Computed values

ZnTiV(PO4)3 in No. 161 by r²SCAN+U -> mean free path at which the normalized cumulative κ_ph reaches 0.5 at 300 K in r²SCAN+U BTE calculations 8.7 nm, four-phonon contribution to the total scattering rate of heat-carrying phonons at 300 K (BTE, r2SCAN+U) 18.8 %
Y5MgIn3 in No. 193, (10-11) face by r2SCAN -> surface energy σ 1.07 J/m2
Ca4Nb25O40 in P2/m, (100) surface by r2SCAN (remark: perhaps lowered by a distortion) -> surface energy σ 0.87 J/m2
Li2GeF6 in No. 150 by r²SCAN+rVV10 -> enthalpy of formation -3.00 eV atom⁻¹
Ga2GeO4 in No. 40 by r2SCAN -> magnetic moment per atom 0.00 μB/atom
Fe4CoAl in No. 123, (110) face by r2SCAN -> surface energy σ 2.25 J/m2
ordered Sn0.5Ge0.25Si0.25 in No. 122, (100) face by r2SCAN -> surface energy σ 0.88 J/m2
Mo by r2SCAN -> ρ_calc 10.18 g/cm^3, formation energy with respect to competing phases -2 meV per atom, cohesive energy 5.62 eV atom⁻¹, DOS at E_F 0.55 per eV per atom; vs expt.: density = 10.22 g/cm³ (bcc, 293 K), cohesive energy = 658 kJ/mol (atomisation enthalpy)